Computed values

Pb₆S₂SeTe₃ (space group C2/m) (+1.5% isotropic strain within the (001) plane) was studied in HSE06, where its calculated bandgap equals 1.0 eV.